{"compound": "Al9Sr5", "space_group": "#166", "system": "r2SCAN-relaxed structure", "method": "PBEsol + Boltzmann transport with a constant relaxation time", "remark": "the same calculation in r2SCAN missed its lab check on Hall coefficients for a constant mean free path; so anisotropic that a polycrystal's value can lie far from the mean", "ordinary RH at 295 K (H ∥ a, low-field limit, negative if electron-like) [×10⁻¹⁰ m³/C]": 3.71, "RH (ordinary, B → 0, B ∥ c, T = 295 K, negative if electron-like) [×10⁻¹⁰ m³/C]": 5.33, "low-field ordinary Hall constant at 295 K, averaged over field directions (positive if hole-like) [×10⁻¹⁰ m³/C]": 4.25}
{"compound": "Ni2TaTeSe", "space_group": "#62", "system": "r2SCAN-relaxed structure, b < a < c", "method": "PBEsol + Boltzmann transport with a constant mean free path", "remark": "the same calculation in r2SCAN missed its lab check; without dispersion, so weakly bound layers or chains may lie too far apart; a component's sign depends on the scattering that is assumed; so anisotropic that a polycrystal's value can lie far from the mean; numerically unsure, as it hardly conducts in one direction", "ordinary RH at 295 K (H ∥ a, low-field limit, negative if electron-like) [×10⁻¹⁰ m³/C]": 4.67, "ordinary RH at 295 K (H ∥ b, low-field limit, negative if electron-like) [×10⁻¹⁰ m³/C]": 0.746, "RH (ordinary, B → 0, B ∥ c, T = 295 K, negative if electron-like) [×10⁻¹⁰ m³/C]": 5.42, "low-field ordinary Hall constant at 295 K, averaged over field directions (positive if hole-like) [×10⁻¹⁰ m³/C]": 3.61}
{"compound": "BaPtGe3", "space_group": "I4mm", "system": "r2SCAN structure", "method": "LAK + Boltzmann transport with a constant mean free path", "remark": "the same calculation in r2SCAN missed its lab check; a component's sign depends on the scattering that is assumed", "ordinary RH at 295 K (H ∥ a, low-field limit, negative if electron-like) [×10⁻¹⁰ m³/C]": -0.049, "RH (ordinary, B → 0, B ∥ c, T = 295 K, negative if electron-like) [×10⁻¹⁰ m³/C]": 4.05, "low-field ordinary Hall constant at 295 K, averaged over field directions (positive if hole-like) [×10⁻¹⁰ m³/C]": 1.32}
{"compound": "Pt2B", "space_group": "#194", "system": "r2SCAN-relaxed structure", "method": "PBEsol + Boltzmann transport with a constant relaxation time", "remark": "the same calculation in r2SCAN missed its lab check on Hall coefficients for a constant mean free path; the lattice has imaginary phonons at 295 K in one or more functionals", "ordinary RH at 295 K (H ∥ a, low-field limit, negative if electron-like) [×10⁻¹⁰ m³/C]": 0.366, "RH (ordinary, B → 0, B ∥ c, T = 295 K, negative if electron-like) [×10⁻¹⁰ m³/C]": 0.990, "low-field ordinary Hall constant at 295 K, averaged over field directions (positive if hole-like) [×10⁻¹⁰ m³/C]": 0.574}
{"compound": "NiLuGe", "space_group": "#62", "system": "r2SCAN-relaxed structure, b < a < c", "method": "r2SCAN + Boltzmann transport with a constant mean free path", "remark": "this method missed its lab check; so anisotropic that a polycrystal's value can lie far from the mean", "ordinary RH at 295 K (H ∥ a, low-field limit, negative if electron-like) [×10⁻¹⁰ m³/C]": 3.80, "ordinary RH at 295 K (H ∥ b, low-field limit, negative if electron-like) [×10⁻¹⁰ m³/C]": 1.53, "RH (ordinary, B → 0, B ∥ c, T = 295 K, negative if electron-like) [×10⁻¹⁰ m³/C]": 2.46, "low-field ordinary Hall constant at 295 K, averaged over field directions (positive if hole-like) [×10⁻¹⁰ m³/C]": 2.60}
{"compound": "CsCl-type RhY", "system": "r2SCAN-relaxed structure", "method": "r2SCAN with spin–orbit coupling + Boltzmann transport with a constant relaxation time", "remark": "the same calculation in r2SCAN missed its lab check on Hall coefficients for a constant mean free path; the mean Hall coefficient's sign depends on the scattering that is assumed", "ordinary RH at 295 K (low-field limit, negative if electron-like) [×10⁻¹⁰ m³/C]": -0.084}
{"compound": "CrB-type scandium monosilicide", "space_group": "#63", "system": "c < a < b setting", "method": "r2SCAN + Boltzmann transport with electron-phonon scattering", "remark": "this method missed its lab check on Hall coefficients for a constant mean free path; so anisotropic that a polycrystal's value can lie far from the mean", "ordinary RH at 295 K (H ∥ a, low-field limit, negative if electron-like) [×10⁻¹⁰ m³/C]": 0.534, "ordinary RH at 295 K (H ∥ b, low-field limit, negative if electron-like) [×10⁻¹⁰ m³/C]": 2.49, "RH (ordinary, B → 0, B ∥ c, T = 295 K, negative if electron-like) [×10⁻¹⁰ m³/C]": 9.28, "low-field ordinary Hall constant at 295 K, averaged over field directions (positive if hole-like) [×10⁻¹⁰ m³/C]": 4.10, "μ_Hall (295 K, e-ph scattering only, from direction-averaged quantities) [cm² V⁻¹ s⁻¹]": 23}
{"compound": "Al3Hf4", "space_group": "#191", "system": "r2SCAN-relaxed structure", "method": "LAK + Boltzmann transport with a constant mean free path", "remark": "the same calculation in r2SCAN missed its lab check; the mean Hall coefficient's sign depends on the scattering that is assumed; so anisotropic that a polycrystal's value can lie far from the mean", "ordinary RH at 295 K (H ∥ a, low-field limit, negative if electron-like) [×10⁻¹⁰ m³/C]": 6.07, "RH (ordinary, B → 0, B ∥ c, T = 295 K, negative if electron-like) [×10⁻¹⁰ m³/C]": -28.8, "low-field ordinary Hall constant at 295 K, averaged over field directions (positive if hole-like) [×10⁻¹⁰ m³/C]": -5.56}
{"compound": "fluorite-type In2Au", "method": "r2SCAN + Boltzmann transport with electron-phonon scattering", "remark": "this method missed its lab check on Hall coefficients for a constant mean free path", "ordinary RH at 295 K (low-field limit, negative if electron-like) [×10⁻¹⁰ m³/C]": 1.75, "phonon-limited Hall mobility μH at 295 K [cm² V⁻¹ s⁻¹]": 23}
{"compound": "Rh5Ti3", "space_group": "#55", "system": "geometry optimized at the r²SCAN level, axis convention c < a < b", "method": "LAK + Boltzmann transport with a constant relaxation time", "remark": "the same calculation in r2SCAN missed its lab check on Hall coefficients for a constant mean free path", "ordinary RH at 295 K (H ∥ a, low-field limit, negative if electron-like) [×10⁻¹⁰ m³/C]": 4.68, "ordinary RH at 295 K (H ∥ b, low-field limit, negative if electron-like) [×10⁻¹⁰ m³/C]": 1.85, "RH (ordinary, B → 0, B ∥ c, T = 295 K, negative if electron-like) [×10⁻¹⁰ m³/C]": 6.74, "low-field ordinary Hall constant at 295 K, averaged over field directions (positive if hole-like) [×10⁻¹⁰ m³/C]": 4.43}
{"compound": "LuNiGe3", "space_group": "Cmmm", "system": "r2SCAN structure, axes c < a < b", "method": "r2SCAN with spin–orbit coupling + Boltzmann transport with a constant mean free path", "remark": "the same calculation in r2SCAN missed its lab check; a component's sign depends on the scattering that is assumed; so anisotropic that a polycrystal's value can lie far from the mean", "ordinary RH at 295 K (H ∥ a, low-field limit, negative if electron-like) [×10⁻¹⁰ m³/C]": -0.657, "ordinary RH at 295 K (H ∥ b, low-field limit, negative if electron-like) [×10⁻¹⁰ m³/C]": 4.50, "RH (ordinary, B → 0, B ∥ c, T = 295 K, negative if electron-like) [×10⁻¹⁰ m³/C]": -2.08, "low-field ordinary Hall constant at 295 K, averaged over field directions (positive if hole-like) [×10⁻¹⁰ m³/C]": 0.590}
{"compound": "PdMg2Sr", "space_group": "#63", "system": "r²SCAN meta-GGA geometry, axes labelled b, c, a from longest to shortest", "method": "r2SCAN with spin–orbit coupling + Boltzmann transport with a constant relaxation time", "remark": "the same calculation in r2SCAN missed its lab check on Hall coefficients for a constant mean free path; a component's sign depends on the scattering that is assumed; so anisotropic that a polycrystal's value can lie far from the mean", "ordinary RH at 295 K (H ∥ a, low-field limit, negative if electron-like) [×10⁻¹⁰ m³/C]": -1.73, "ordinary RH at 295 K (H ∥ b, low-field limit, negative if electron-like) [×10⁻¹⁰ m³/C]": 0.787, "RH (ordinary, B → 0, B ∥ c, T = 295 K, negative if electron-like) [×10⁻¹⁰ m³/C]": 1.00, "low-field ordinary Hall constant at 295 K, averaged over field directions (positive if hole-like) [×10⁻¹⁰ m³/C]": 0.020}
{"compound": "Tl2Pt", "space_group": "#140", "system": "r2SCAN-relaxed structure", "method": "r2SCAN with spin–orbit coupling + Boltzmann transport with a constant mean free path", "remark": "the same calculation in r2SCAN missed its lab check; a component's sign depends on the scattering that is assumed", "ordinary RH at 295 K (H ∥ a, low-field limit, negative if electron-like) [×10⁻¹⁰ m³/C]": -1.89, "RH (ordinary, B → 0, B ∥ c, T = 295 K, negative if electron-like) [×10⁻¹⁰ m³/C]": -4.94, "low-field ordinary Hall constant at 295 K, averaged over field directions (positive if hole-like) [×10⁻¹⁰ m³/C]": -2.91}
{"compound": "Hf3Ni4Ge4", "space_group": "Immm", "system": "r2SCAN structure, axes a < b < c", "method": "HSE06 + Boltzmann transport with a constant mean free path", "remark": "the same calculation in r2SCAN missed its lab check; so anisotropic that a polycrystal's value can lie far from the mean", "ordinary RH at 295 K (H ∥ a, low-field limit, negative if electron-like) [×10⁻¹⁰ m³/C]": 5.51, "ordinary RH at 295 K (H ∥ b, low-field limit, negative if electron-like) [×10⁻¹⁰ m³/C]": -10.0, "RH (ordinary, B → 0, B ∥ c, T = 295 K, negative if electron-like) [×10⁻¹⁰ m³/C]": 27.5, "low-field ordinary Hall constant at 295 K, averaged over field directions (positive if hole-like) [×10⁻¹⁰ m³/C]": 7.68}
{"compound": "rhombohedral trinickel diselenide", "space_group": "#155", "system": "r2SCAN-relaxed structure", "method": "HSE06 + Boltzmann transport with a constant relaxation time", "remark": "the same calculation in r2SCAN missed its lab check on Hall coefficients for a constant mean free path", "ordinary RH at 295 K (H ∥ a, low-field limit, negative if electron-like) [×10⁻¹⁰ m³/C]": -2.12, "RH (ordinary, B → 0, B ∥ c, T = 295 K, negative if electron-like) [×10⁻¹⁰ m³/C]": -2.02, "low-field ordinary Hall constant at 295 K, averaged over field directions (positive if hole-like) [×10⁻¹⁰ m³/C]": -2.08}
{"compound": "Rh2SrGe2", "space_group": "#139", "system": "r2SCAN-relaxed structure", "method": "HSE06 + Boltzmann transport with a constant relaxation time", "remark": "the same calculation in r2SCAN missed its lab check on Hall coefficients for a constant mean free path; the mean Hall coefficient's sign depends on the scattering that is assumed", "ordinary RH at 295 K (H ∥ a, low-field limit, negative if electron-like) [×10⁻¹⁰ m³/C]": 5.11, "RH (ordinary, B → 0, B ∥ c, T = 295 K, negative if electron-like) [×10⁻¹⁰ m³/C]": -1.44, "low-field ordinary Hall constant at 295 K, averaged over field directions (positive if hole-like) [×10⁻¹⁰ m³/C]": 2.92}